{"compound": "CaVNiP2", "space_group": "I-4m2", "method": "r²SCAN", "relative change in magnetic moment per unit volumetric strain, (dM/M)/(dV/V)": 0.64, "B [GPa]": 61.6}
{"compound": "Y3CuN", "space_group": "Cmcm", "method": "r²SCAN", "Drude plasma energy ħΩ_p [eV]": 2.12, "RMS Fermi velocity [×10⁵ m/s]": 2.78, "ρ0λ product [×10⁻¹⁶ Ω m²]": 33.8, "ωp,min [eV]": 0.96, "maximum plasma energy ħω_p [eV]": 2.69, "resistivity–mean free path product along the best axis [×10⁻¹⁶ Ω m²]": 21.7}
{"compound": "C16H14N2OS", "space_group": "P21", "method": "r2SCAN+rVV10 shifted to the HSE06 gap", "calculated energy difference ΔE (absorption onset minus band gap) [eV]": 0.00, "photon energy hν at the 10 per micron onset of direct absorption [eV]": 2.75, "absorption coefficient at 589 nm from direct transitions [per μm]": 0.00, "ideal PCE at 0.5 μm absorber thickness (direct transitions only) [%]": 8.8}
{"compound": "Ba3SrMo2O9", "space_group": "P-3m1", "method": "r2SCAN+U shifted to the HSE06 gap", "index of refraction at 589 nm for light polarized perpendicular to the c-axis": 2.14, "refractive index for 589 nm light polarised parallel to the c-axis": 2.30}